Calculated properties

the Bethe-Salpeter equation (on r²SCAN's bands) gives Hg₃ScOF₇ (P3m1, No. 156) a lowest singlet exciton binding energy from the Bethe–Salpeter equation of 0.773 eV, an energy of the first bright exciton relative to the lowest singlet exciton of 0.000 meV, a total oscillator strength of the lowest bright exciton of 0.62 per nm³, an oscillator strength f of the lowest-energy bright exciton, maximized over light polarization of 0.9 per nm³ and a singlet–triplet energy gap ΔE_ST of 319.9 meV.
r²SCAN predicts that CsCaPd₂H₄ (P4/mmm, No. 123) has an electrical resistivity of a square nanowire 8 nm wide at room temperature (r2SCAN) of 9.2 μΩ·cm.
isotropic Eliashberg theory in r²SCAN gives CuIn2 (Fm-3m) a r2SCAN superconducting transition temperature from isotropic Eliashberg theory of 0.0 K.
HSE06 gives ScAlF₆ (P312, No. 149) a theoretical direct band gap of 9.27 eV.
r²SCAN+rVV10 gives CaPtBi (F-43m, No. 216) a ΔH_f of -0.81 eV atom⁻¹.
r²SCAN gives Sr₄Ga₃Al₃O₁₃ (P-43n, No. 218) a mass density of 3.66 g/cm3, a decomposition energy (negative if stable) of 60 meV per atom and a cohesive energy E_c of 5.61 eV atom⁻¹.
a constant relaxation time in r²SCAN with spin-orbit coupling gives NdZnAsO (P4/nmm, No. 129) a thermopower at 600 K for electron doping of 10²⁰ cm⁻³ within the constant scattering time approximation of -118 μV/K and a Seebeck coefficient at 600 K and a hole concentration of 10²⁰ cm⁻³ in the constant relaxation time approximation of 237 μV/K.
DD-r²SCANH with spin-orbit coupling predicts that CuPN2 (R-3m) has an excess of the smallest direct bandgap over the fundamental bandgap at the DD-r2SCANH level of 0.35 eV.